Formula  System  Functional  Remark  C_Q(⁷¹Ga) [MHz]  η_Q
amorphous InGaZnO4 with a low mass density of 5.53 g cm⁻³  Ga atom (neighbours O at 1.79, 1.85, 1.86 and 1.88 Å; nearest metal Ga at 2.99 Å; 2.33 Å from the defect) at interstitial H (charge +1; as a hydroxyl; nearest metals Ga at 2.3 Å, Zn at 2.6 Å, Zn at 2.7 Å, Ga at 2.9 Å and In at 3.1 Å)  r²SCAN  such values missed their lab check; a learned potential made the glass  -18.4  0.44